First-principles data

r2SCAN run on β-SeO2, Se-site vanadium (site 2 of 2), 1 in 8 finished: cell spin magnetic moment = 1 Bohr magnetons, highest spin moment of any atom = 0.782 Bohr magnetons
PBEsol run on La5P4S (I4/mmm), (001) surface plane, 14.9 Å film finished: near-Fermi-level density of states (DOS, window half-width ≈ 0.2 eV) = 0.233 states/eV per atom
rVV10 run on CuAsSe2 (Pnma) finished: Hill-averaged shear modulus G_H = 16.35 GPa, Hill-averaged Young's modulus = 43.11 GPa, ν (Hill average) = 0.319
r2SCAN+rVV10 run on L12 TaRh3, Rh-site Sn, 1 in 24 finished: substitution energy E_sub = 0.5 eV